A Ga vacancy defect in ZB GaAs (charge -2, spin 1/2, about C3v symmetry, nucleus: As with 3 Ga at 2.43 to 2.44 Å, 3.7 Å from the atom with the most spin, mean of 3 alike) was studied in r2SCAN on HSE06 geometries (remark: sensitive to the k-mesh), where its ⁷⁵As NQCC equals -47.2 MHz and its Voronoi spin population of the atom equals 0.032 electrons.
Si-site As in alpha-quartz SiO2 [P3221] (charge 0, spin 1/2, about C2 symmetry, nucleus: As with 4 O at 1.74 to 1.82 Å, part of the defect and with the most spin) was studied in PBEsol on HSE06 geometries (remark: this charge is never the stable one), where its ⁷⁵As NQCC equals -59.8 MHz and its Voronoi spin population of the atom equals 0.373 electrons.